Simulation summary

Calculations on Cuᵢ–Ga_Si in alpha-quartz SiO₂ (charge +1, spin 1/2, about C1 symmetry, nucleus: Cu with 4 O at 1.85 to 2.37 Å, part of the defect and with the most spin) with DD-PBE0 on HSE06 geometries (remark: transition-metal guests' couplings missed their lab check; the orbital term is left out, and may be large) yield a ⁶³Cu anisotropic hyperfine constant b (A∥ = a + 2b) of -293 MHz.
Calculations on a Cu_La center in hexagonal La₂O₃ in P-3m1 (charge -1, spin 1/2, about Cs symmetry, nucleus: Cu with 4 O at 1.93 to 2.12 Å and 2 La at 3.20 Å, part of the defect and with the most spin) with DD-PBE0 on HSE06 geometries (remark: transition-metal guests' couplings missed their lab check; the orbital term is left out, and may be large) yield a ⁶³Cu anisotropic hyperfine constant b (A∥ = a + 2b) of -258 MHz.
With PBEsol on HSE06 geometries, we obtain for S_O–Cu_Zn in wurtzite ZnO (charge +2, spin 1/2, about C1 symmetry, nucleus: Cu with 2 O at 1.82 Å, 1 S at 2.18 Å and 2 Zn at 2.59 to 2.72 Å, part of the defect and with the most spin) (remark: transition-metal guests' couplings missed their lab check; the orbital term is left out, and may be large) a ⁶³Cu anisotropic hyperfine constant b (A∥ = a + 2b) of -136 MHz.